Simulation summary

| crystal | system | method | remark | VBM depth below vacuum [eV] |
|---|---|---|---|---|
| In2SeS | sheet | r2SCAN | doubtful | 6.33 |
| GeO | sheet | PBEsol | - | 5.74 |
| H₂FeO₂ | two-dimensional (2D) nanosheet, biaxial strain ε∥ = +1% | r2SCAN+rVV10 | - | 1.36 |
| NiCl2 | sheet | SCAN | - | 7.16 |
| HfSn3S4Se4 | sheet | revPBE | doubtful | 5.97 |
| GeS | two-dimensional (2D) nanosheet, lattice fixed to that of GeSe | LAK | - | 5.22 |
| ordered W₀.₅Mo₀.₅Te₂ | two-dimensional (2D) nanosheet, biaxial strain ε∥ = +0.8% | PBE | - | 4.83 |
| PbSnO2 | sheet, +2% biaxial strain in its plane | PBE0@PBE | doubtful | 6.54 |
| WMoO6 | sheet | PBEsol | doubtful | 8.69 |
| BiInSe₃ | two-dimensional (2D) nanosheet | PBEsol | doubtful | 5.70 |
| ZrTiSnSe₆ | two-dimensional (2D) nanosheet, biaxial strain ε∥ = -1.2% | PBEsol | - | 5.46 |
| CdSnBr₆ | two-dimensional (2D) nanosheet, lattice fixed to that of ZnSnBr₆ | PBE+D3(BJ) | - | 6.70 |